Simulation summary

tetragonal MnFeNi₆ (P4/mmm), +3.6% biaxial strain in the (110) plane; MEAM (force field); strain energy per atom 28.54 meV per atom; mean in-plane stress (negative in compression) 10.73 GPa
triclinic H₂ZnSO₅ (P1̄), -2.4% biaxial strain in the (100) plane; PBEsol+D3(BJ); strain energy per atom 5.598 meV per atom; mean in-plane stress (negative in compression) -4.051 GPa
monoclinic ordered SnS₁.₂₅Se₀.₇₅ (Cm), +1.6% uniaxial strain along [100], other dimensions held; MACE-MPA-0 (machine-learned potential); strain energy per atom 1.348 meV per atom; axial stress under uniaxial loading (tensile positive) 1.062 GPa
GaAlAsSb (R3m), -2% uniaxial strain along [0001]; PBEsol; strain energy per atom 3.586 meV per atom; axial stress under uniaxial loading (tensile positive) -2.193 GPa